Relaxed structures from a DFT study of SiH2Cl adsorbed on Ru/Si-terminated CsCl-type RuSi(110) precovered with 7.2 Cl per nm²

They can include metastable forms and reference structures, such as a clean host or a free molecule. Learned potentials proposed many of the starting structures, and made any amorphous part.

A slab (Cl8H2Ru32Si33), relaxed in rev-vdW-DF2 with the first 32 atoms held:
75
Lattice="10.1525 0 0 -3.3842 9.5719 0 0 0 22.5" pbc="T T F"
Ru 0.846 1.196 6
Si 3.384 1.196 6
Ru 5.922 1.196 6
Si 8.46 1.196 6
Si 0 3.59 6
Ru 2.538 3.59 6
Si 5.076 3.59 6
Ru 7.614 3.59 6
Ru -0.846 5.982 6
Si 1.692 5.982 6
Ru 4.23 5.982 6
Si 6.768 5.982 6
Si -1.692 8.375 6
Ru 0.846 8.375 6
Si 3.384 8.375 6
Ru 5.922 8.375 6
Si 0 0 8.072
Ru 2.538 0 8.072
Si 5.076 0 8.072
Ru 7.614 0 8.072
Ru -0.846 2.393 8.072
Si 1.692 2.393 8.072
Ru 4.23 2.393 8.072
Si 6.768 2.393 8.072
Si -1.692 4.786 8.072
Ru 0.846 4.786 8.072
Si 3.384 4.786 8.072
Ru 5.922 4.786 8.072
Ru -2.538 7.179 8.072
Si 0 7.179 8.072
Ru 2.538 7.179 8.072
Si 5.076 7.179 8.072
Ru 5.95 1.181 10.029
Ru 7.591 3.595 10.04
Ru 4.241 5.961 10.044
Si 3.428 1.169 10.149
Ru 2.527 3.587 10.129
Ru -0.878 6.026 10.089
Si 1.713 5.991 10.133
Ru 0.839 8.374 10.069
Ru 5.971 8.371 10.088
Ru 0.901 1.172 10.19
Si 8.44 1.204 10.151
Si 5.083 3.556 10.165
Si -0.088 3.663 10.199
Si -1.682 8.372 10.204
Si 3.414 8.384 10.236
Si 6.74 5.947 10.251
Ru 4.249 2.226 12.078
Ru 9.176 2.443 12.114
Si 1.475 2.552 12.103
Ru 0.831 4.901 12.131
Si 0.079 7.196 12.078
Ru 2.586 7.169 12.114
Ru 7.624 0.072 12.152
Ru 5.811 4.727 12.177
Si 3.423 4.81 12.21
Si 6.742 9.482 12.189
Si 6.691 2.402 12.28
Ru 7.525 7.125 12.33
Ru -0.789 9.417 12.315
Si 5.067 7.152 12.846
Si -1.578 4.791 12.892
Si 1.764 9.481 12.862
Cl 2.408 1.788 13.987
H 7.481 7.001 14.009
Cl 9.184 0.875 14.156
Cl 2.251 5.043 14.227
Si -1.244 7.995 14.226
Cl 5.844 3.378 14.332
H -0.204 7.074 14.762
Cl 4.805 7.199 14.943
Cl -1.4 4.578 14.998
Cl 1.821 9.456 14.985
Cl -1.982 8.863 15.952

A slab (Cl8H2Ru32Si33), relaxed in rev-vdW-DF2 with the first 32 atoms held:
75
Lattice="10.1525 0 0 -3.3842 9.5719 0 0 0 22.5" pbc="T T F"
Ru 0.846 1.196 6
Si 3.384 1.196 6
Ru 5.922 1.196 6
Si 8.46 1.196 6
Si 0 3.59 6
Ru 2.538 3.59 6
Si 5.076 3.59 6
Ru 7.614 3.59 6
Ru -0.846 5.982 6
Si 1.692 5.982 6
Ru 4.23 5.982 6
Si 6.768 5.982 6
Si -1.692 8.375 6
Ru 0.846 8.375 6
Si 3.384 8.375 6
Ru 5.922 8.375 6
Si 0 0 8.072
Ru 2.538 0 8.072
Si 5.076 0 8.072
Ru 7.614 0 8.072
Ru -0.846 2.393 8.072
Si 1.692 2.393 8.072
Ru 4.23 2.393 8.072
Si 6.768 2.393 8.072
Si -1.692 4.786 8.072
Ru 0.846 4.786 8.072
Si 3.384 4.786 8.072
Ru 5.922 4.786 8.072
Ru -2.538 7.179 8.072
Si 0 7.179 8.072
Ru 2.538 7.179 8.072
Si 5.076 7.179 8.072
Ru 0.857 8.393 10.03
Ru 0.816 1.209 10.115
Ru 5.954 1.192 10.09
Ru 2.524 3.606 10.134
Ru 7.657 3.561 10.106
Ru -0.851 5.971 10.061
Ru 4.214 5.964 10.1
Si 1.679 6.052 10.143
Ru 5.884 8.377 10.094
Si 3.396 1.14 10.178
Si 8.448 1.179 10.185
Si 5.091 3.534 10.169
Si 0.023 3.618 10.189
Si 6.736 5.984 10.156
Si -1.682 8.337 10.193
Si 3.362 8.381 10.221
Ru 4.158 2.312 12.139
Si 1.715 2.377 12.139
Ru 5.886 4.737 12.078
Si -1.668 4.862 12.076
Ru 7.579 7.106 12.123
Ru 2.435 7.173 12.148
Ru -0.846 9.446 12.101
Ru 7.628 0.027 12.234
Ru -0.805 2.424 12.232
Si 3.509 4.694 12.196
Ru 0.791 4.867 12.274
Si 5.058 7.202 12.318
Si 0.008 0.064 12.382
Si 6.806 2.419 12.363
Si 1.64 9.475 12.464
Si -0.1 7.174 12.919
H 9.201 2.282 13.948
Cl 2.651 5.572 14.108
Si -0.219 3.779 14.227
Cl 1.14 0.134 14.305
Cl 6.432 3.556 14.321
Cl 6.165 6.959 14.294
Cl 4.477 1.029 14.357
Cl 7.646 0.05 14.604
H -1.253 4.495 15.009
Cl -0.08 7.21 15.037
Cl 1.133 3.173 15.68

A slab (Cl8H2Ru32Si33), relaxed in rev-vdW-DF2 with the first 32 atoms held:
75
Lattice="10.1525 0 0 -3.3842 9.5719 0 0 0 22.5" pbc="T T F"
Ru 0.846 1.196 6
Si 3.384 1.196 6
Ru 5.922 1.196 6
Si 8.46 1.196 6
Si 0 3.59 6
Ru 2.538 3.59 6
Si 5.076 3.59 6
Ru 7.614 3.59 6
Ru -0.846 5.982 6
Si 1.692 5.982 6
Ru 4.23 5.982 6
Si 6.768 5.982 6
Si -1.692 8.375 6
Ru 0.846 8.375 6
Si 3.384 8.375 6
Ru 5.922 8.375 6
Si 0 0 8.072
Ru 2.538 0 8.072
Si 5.076 0 8.072
Ru 7.614 0 8.072
Ru -0.846 2.393 8.072
Si 1.692 2.393 8.072
Ru 4.23 2.393 8.072
Si 6.768 2.393 8.072
Si -1.692 4.786 8.072
Ru 0.846 4.786 8.072
Si 3.384 4.786 8.072
Ru 5.922 4.786 8.072
Ru -2.538 7.179 8.072
Si 0 7.179 8.072
Ru 2.538 7.179 8.072
Si 5.076 7.179 8.072
Ru -0.864 5.966 10.027
Ru 0.872 8.383 10.036
Ru 0.805 1.177 10.109
Ru 5.942 1.193 10.095
Ru 2.536 3.548 10.053
Si 0.018 3.607 10.141
Ru 7.627 3.559 10.097
Ru 4.201 5.974 10.068
Ru 5.883 8.372 10.105
Si 3.411 1.161 10.193
Si 8.447 1.189 10.206
Si 5.042 3.568 10.201
Si 6.732 5.988 10.165
Si 1.716 6.065 10.186
Si -1.661 8.337 10.191
Si 3.369 8.383 10.25
Si 1.745 2.447 12.104
Ru 0.856 4.806 12.116
Ru 5.816 4.784 12.086
Si -1.661 4.867 12.068
Ru 7.637 7.103 12.117
Ru -0.816 9.456 12.099
Ru 4.161 2.359 12.174
Ru -0.795 2.477 12.194
Ru 2.501 7.204 12.222
Ru 7.643 0.055 12.25
Si 5.119 7.222 12.344
Si 0.021 0.113 12.358
Si 6.849 2.477 12.395
Si 1.653 9.543 12.494
Si 3.369 4.832 12.594
Si 0.003 7.146 12.93
H -0.772 2.454 13.937
Si 0.07 3.903 14.21
Cl 1.188 0.208 14.26
Cl 6.53 3.65 14.316
Cl 6.326 7.048 14.284
Cl 4.52 1.127 14.376
Cl 3.141 6.06 14.473
Cl 7.691 0.105 14.61
H -0.988 4.552 15.027
Cl -0.043 7.264 15.036
Cl 1.431 3.235 15.631

A slab (Cl7Ru32Si32), relaxed in rev-vdW-DF2 with the first 32 atoms held:
71
Lattice="10.1525 0 0 -3.3842 9.5719 0 0 0 22.5" pbc="T T F"
Ru 0.846 1.196 6
Si 3.384 1.196 6
Ru 5.922 1.196 6
Si 8.46 1.196 6
Si 0 3.59 6
Ru 2.538 3.59 6
Si 5.076 3.59 6
Ru 7.614 3.59 6
Ru -0.846 5.982 6
Si 1.692 5.982 6
Ru 4.23 5.982 6
Si 6.768 5.982 6
Si -1.692 8.375 6
Ru 0.846 8.375 6
Si 3.384 8.375 6
Ru 5.922 8.375 6
Si 0 0 8.072
Ru 2.538 0 8.072
Si 5.076 0 8.072
Ru 7.614 0 8.072
Ru -0.846 2.393 8.072
Si 1.692 2.393 8.072
Ru 4.23 2.393 8.072
Si 6.768 2.393 8.072
Si -1.692 4.786 8.072
Ru 0.846 4.786 8.072
Si 3.384 4.786 8.072
Ru 5.922 4.786 8.072
Ru -2.538 7.179 8.072
Si 0 7.179 8.072
Ru 2.538 7.179 8.072
Si 5.076 7.179 8.072
Ru 5.935 1.187 10.027
Ru 4.237 5.957 10.045
Ru 0.835 8.341 10.044
Ru 0.85 1.207 10.13
Ru 2.526 3.582 10.085
Ru 7.611 3.595 10.062
Ru -0.864 5.971 10.112
Si 1.715 5.997 10.142
Ru 5.947 8.397 10.06
Si 3.414 1.155 10.165
Si 8.442 1.214 10.166
Si -0.032 3.616 10.201
Si 5.094 3.569 10.175
Si 6.739 5.997 10.22
Si -1.693 8.363 10.208
Si 3.405 8.393 10.239
Ru 4.222 2.308 12.078
Ru 9.213 2.425 12.144
Ru 5.872 4.776 12.149
Ru 0.886 4.893 12.121
Ru 2.576 7.17 12.117
Ru -0.744 9.56 12.14
Ru 7.625 0.089 12.156
Si 1.569 2.485 12.159
Si 3.453 4.79 12.225
Ru 7.521 7.178 12.181
Si 0.012 7.266 12.155
Si 6.791 9.485 12.223
Si 6.687 2.42 12.383
Si -1.609 4.829 12.405
Si 5.075 7.209 12.804
Si 1.769 9.51 12.789
Cl 2.444 1.709 14.123
Cl 9.22 0.917 14.204
Cl 2.237 5.146 14.239
Cl 6.224 3.418 14.384
Cl -1.883 6.098 14.356
Cl 4.908 7.223 14.907
Cl 1.784 9.409 14.903
